DFT results

Be3SeS2 (space group I-4m2), temperature: 300 / Boltzmann equation in PET-MAD, on a structure that the potential relaxed and DFT didn't / mean lattice thermal conductivity at 300 K by the Boltzmann equation in a learned potential: 78.96 W/(m K) / lattice thermal conductivity in its best direction at 300 K by the Boltzmann equation in a learned potential: 90.83 W/(m K) / lattice thermal conductivity in its worst direction at 300 K by the Boltzmann equation in a learned potential: 55.21 W/(m K) / ratio of the best direction's lattice thermal conductivity to the worst's at 300 K by the Boltzmann equation in a learned potential: 1.65 / mean lattice thermal conductivity with one isotope of each element at 300 K by the Boltzmann equation in a learned potential: 100.46 W/(m K) / mean width of the phonons, as a share of their frequency, at 300 K by the Boltzmann equation in a learned potential: 0.26 %
barium calcium antimonide (Ba2CaSb2) (space group I-42d), temperature: 300 / Boltzmann equation in PET-MAD, on a structure that the potential relaxed and DFT didn't / mean lattice thermal conductivity at 300 K by the Boltzmann equation in a learned potential: 0.43 W/(m K) / lattice thermal conductivity in its best direction at 300 K by the Boltzmann equation in a learned potential: 0.47 W/(m K) / lattice thermal conductivity in its worst direction at 300 K by the Boltzmann equation in a learned potential: 0.36 W/(m K) / ratio of the best direction's lattice thermal conductivity to the worst's at 300 K by the Boltzmann equation in a learned potential: 1.33 / mean lattice thermal conductivity with one isotope of each element at 300 K by the Boltzmann equation in a learned potential: 0.43 W/(m K) / mean width of the phonons, as a share of their frequency, at 300 K by the Boltzmann equation in a learned potential: 3.88 %
lithium metathioborate (LiBS2) (space group I-42d), temperature: 300 / Boltzmann equation in PET-MAD, on a structure that the potential relaxed and DFT didn't / mean lattice thermal conductivity at 300 K by the Boltzmann equation in a learned potential: 13.27 W/(m K) / lattice thermal conductivity in its best direction at 300 K by the Boltzmann equation in a learned potential: 13.68 W/(m K) / lattice thermal conductivity in its worst direction at 300 K by the Boltzmann equation in a learned potential: 12.46 W/(m K) / ratio of the best direction's lattice thermal conductivity to the worst's at 300 K by the Boltzmann equation in a learned potential: 1.10 / mean lattice thermal conductivity with one isotope of each element at 300 K by the Boltzmann equation in a learned potential: 13.61 W/(m K) / mean width of the phonons, as a share of their frequency, at 300 K by the Boltzmann equation in a learned potential: 1.12 %
barium lead aluminum oxide (BaPbAl4O8) (space group Pm), temperature: 300 / Boltzmann equation in PET-MAD, on a structure that the potential relaxed and DFT didn't / mean lattice thermal conductivity at 300 K by the Boltzmann equation in a learned potential: 1.56 W/(m K) / lattice thermal conductivity in its best direction at 300 K by the Boltzmann equation in a learned potential: 1.90 W/(m K) / lattice thermal conductivity in its worst direction at 300 K by the Boltzmann equation in a learned potential: 1.26 W/(m K) / ratio of the best direction's lattice thermal conductivity to the worst's at 300 K by the Boltzmann equation in a learned potential: 1.51 / mean lattice thermal conductivity with one isotope of each element at 300 K by the Boltzmann equation in a learned potential: 1.56 W/(m K) / mean width of the phonons, as a share of their frequency, at 300 K by the Boltzmann equation in a learned potential: 4.29 %